[LAK on r2SCAN geometries] amorphous InGaZnO4, In atom (bonded to 6 O at 2.13 to 2.21 Å), pristine, quenched model 6 (remark: such values missed their lab check, which had only other elements; a learned potential made the glass): ¹¹⁵In quadrupole coupling C_Q (eQV_zz/h) = 88 MHz